reaction Ir(CH2CHCHCH2)(Cp)* → Ir(CH2CHCHCH2)* + (Cp)* on Ir(111) precovered with 7.4 O per nm², supercell area of 1.61 nm² by harmonic transition-state theory on optB88-vdW//rev-vdW-DF2 (remark: the same calculation in rev-vdW-DF2 missed its lab check on clean surfaces' barriers; DFT didn't follow the whole path; may be too fast, as any rise to the separated fragments isn't counted) → log10 kf(200 °C) in s⁻¹ 2.1, log10 kf(300 °C) in s⁻¹ 4.1, log10 kf(400 °C) in s⁻¹ 5.6
reaction ScCp3* + H* → ScCp2* + CpH* on Sc/Si-terminated ScSi(010) (axes c < a < b) by harmonic transition-state theory on r2SCAN+rVV10//rev-vdW-DF2 (remark: the same calculation in rev-vdW-DF2 missed its lab check on barriers; an adsorbate's ring lies on the surface, and has nearly left its metal; the barrier may be far too high, as the path may not begin at the reactant's lowest pose; only an estimate, as no saddle converged) → log10 of the forward rate constant in site⁻¹ s⁻¹ at 200 °C and unit coverages 3.3, log10 of the forward rate constant in site⁻¹ s⁻¹ at 300 °C and unit coverages 5.1, log10 of the forward rate constant in site⁻¹ s⁻¹ at 400 °C and unit coverages 6.4
bond scission of adsorbed AlCl₃ that gives AlCl₂* and Cl* on nickel (111) by harmonic transition-state theory on RPBE//rev-vdW-DF2 (remark: it probably has a faster way to split; DFT didn't follow the whole path) → log10 kf(200 °C) in s⁻¹ 11.8, log10 kf(300 °C) in s⁻¹ 11.9, log10 kf(400 °C) in s⁻¹ 11.9, log10 of the reverse reaction rate per site in s⁻¹ at unit coverages and 300 °C 10.4, log₁₀ of the surface reaction probability per collision from the gas phase at 300 °C 0.0
reaction Mo(CH3NCH2)(N(CH3)2)3* → Mo(N(CH3)2)3* + CH3NCH2* on Si-terminated Mo5Si3(110) by harmonic transition-state theory on r2SCAN+rVV10//rev-vdW-DF2 (remark: the same calculation in rev-vdW-DF2 missed its lab check on barriers; further bonds break past the saddle) → log10 kf(200 °C) in s⁻¹ -0.1, log10 kf(300 °C) in s⁻¹ 2.2, log10 kf(400 °C) in s⁻¹ 3.8, log10 of the reverse reaction rate per site in s⁻¹ at unit coverages and 300 °C -11.1
reaction NiCp(NO)* → Ni(Cp)* + NO* on Si-terminated NiSi2(111) precovered with 5.2 CH3 per nm², supercell area of 1.15 nm² by harmonic transition-state theory on rev-vdW-DF2 (remark: this method missed its lab check on clean surfaces' barriers; may be too fast, as any rise to the separated fragments isn't counted) → log10 kf(200 °C) in s⁻¹ 7.8, log10 kf(300 °C) in s⁻¹ 8.8, log10 kf(400 °C) in s⁻¹ 9.6, base-10 logarithm of the reaction probability per incident gas molecule at 300 °C, if not blocked by the layer -0.5
the reaction Mo((CH3)3CN)2(N(CH3)2)2* → Mo((CH3)3CN)2(N(CH3)2)* + N(CH3)2* on Mo(110) precovered with 14.3 Zn per nm², 1.75 nm² cell by harmonic transition-state theory on r2SCAN+rVV10//rev-vdW-DF2 (remark: the same calculation in rev-vdW-DF2 missed its lab check on clean surfaces' barriers; DFT didn't follow the whole path; may be too fast, as any rise to the separated fragments isn't counted) → log10 kf(200 °C) in s⁻¹ 5.7, log10 kf(300 °C) in s⁻¹ 7.1, log10 kf(400 °C) in s⁻¹ 8.1, log₁₀ of the surface reaction probability per collision from the gas phase at 300 °C -0.8
the reaction CHNH* → CNH* + H* on Al/Ru-terminated RuAl(110) by harmonic transition-state theory on rev-vdW-DF2 (remark: this method missed its lab check on barriers) → log10 kf(200 °C) in s⁻¹ 7.9, log10 kf(300 °C) in s⁻¹ 9.1, log10 kf(400 °C) in s⁻¹ 10.0, log10 of the reverse reaction rate per site in s⁻¹ at unit coverages and 300 °C 6.7
reaction Al(hfac)Cl2* → AlCl2* + hfac* on Al/Cu-terminated θ-CuAl2(101), hfac: hexafluoroacetylacetonate by harmonic transition-state theory on optB88-vdW//rev-vdW-DF2 (remark: the same calculation in rev-vdW-DF2 missed its lab check on barriers; the surface itself rearranges; DFT didn't follow the whole path) → log10 kf(200 °C) in s⁻¹ 2.1, log10 kf(300 °C) in s⁻¹ 4.0, log10 kf(400 °C) in s⁻¹ 5.4, log10 of the reverse reaction rate per site in s⁻¹ at unit coverages and 300 °C 8.0